Simulation summary

SrCPH$_6$I$_3$ (space group Pm) / r²SCAN / valence-band separation E$_{v1}$ − E$_{v2}$ 0.02 eV
KF$_3$ (space group P2$_1$2$_1$2$_1$) / r²SCAN / valence-band separation E$_{v1}$ − E$_{v2}$ 0.00 eV
C$_4$H$_{14}$F$_5$N$_2$Sc (space group Ibam) / r²SCAN+rVV10 / valence-band separation E$_{v1}$ − E$_{v2}$ 0.00 eV
Sr$_2$(Cl$_2$)(SeO$_4$)$_2$ (space group C2/m) / r²SCAN / valence-band separation E$_{v1}$ − E$_{v2}$ 0.09 eV
NH$_4$BeF$_3$ (ammonium trifluoroberyllate) (space group P2$_1$/c) / r²SCAN+rVV10 / valence-band separation E$_{v1}$ − E$_{v2}$ 0.00 eV
BaMg(CO$_3$)$_2$ (barium magnesium carbonate) (space group R-3c) / r²SCAN / valence-band separation E$_{v1}$ − E$_{v2}$ 0.00 eV
C$_{12}$H$_{11}$NO$_2$S$_2$ (space group P-1) / r²SCAN+rVV10 / valence-band separation E$_{v1}$ − E$_{v2}$ 0.15 eV
CsNaLiH$_3$ (space group Cmcm) / r²SCAN / valence-band separation E$_{v1}$ − E$_{v2}$ 1.34 eV
C6H9NO3 (space group Pca21) / r²SCAN+rVV10 / valence-band separation E$_{v1}$ − E$_{v2}$ 0.02 eV
Fr3Rb2AtO6 (space group C2/m) / r²SCAN / valence-band separation E$_{v1}$ − E$_{v2}$ 0.00 eV
C23H30O9 (space group P1) / r²SCAN+rVV10 / valence-band separation E$_{v1}$ − E$_{v2}$ 0.03 eV
C$_{20}$H$_{14}$N$_4$ (space group P-1) / r²SCAN+rVV10 / valence-band separation E$_{v1}$ − E$_{v2}$ 0.38 eV